According to LAK, La2BiAlO6 (P4/mmm) has an atomic volume of 14.5 A^3/atom.
According to GW (G₀W₀@PBE), Al4TeSeS2 (P3m1) (on the lattice of Ga4TeSeS2) has a theoretical minimum vertical band gap of 2.339 eV.
At the MACE-MPA-0 (machine-learned potential) level, a 2D sheet of SnSe (remark: without LO-TO splitting) shows a highest optical phonon frequency at Γ of 182 cm^-1.
At the vdW-DF level, NaReO4 (I41/amd) shows a directional harmonic mean hole mass ⟨1/mh*⟩⁻¹ of 3.008 m_e, a C11 of 41.77 GPa, a C12 of 8.26 GPa, a C13 of 31.14 GPa and a C33 of 47.69 GPa.
At the r2SCAN level, Zr₃SSe₄Te (P3m1, No. 156) shows an average DOS within approximately ±0.2 eV of the Fermi level of 0.130 states/eV per atom.
At the WC level, AlNiZr (P6̄2m, No. 189) shows an average DOS within approximately ±0.2 eV of the Fermi level of 0.533 states/eV per atom.
According to PBE, NiSi2 (Fm-3m) has an average DOS within approximately ±0.2 eV of the Fermi level of 0.302 states/eV per atom, an avg. Fermi velocity vF of 6.913 10⁵ m/s, a Voigt–Reuss–Hill shear modulus of 48.82 GPa, a Young's modulus E in the Hill approximation of 131.5 GPa, a C11 of 180.8 GPa and a C12 of 124.8 GPa.
At the rev-vdW-DF2 level, FeAl₃Co₄ (P4/mmm, No. 123) (+1% (100) biaxial strain) shows an average DOS within approximately ±0.2 eV of the Fermi level of 0.384 states/eV per atom, a spin polarization around the Fermi energy of 46.94 % and a maximum atom-resolved spin moment of 2.781 μB.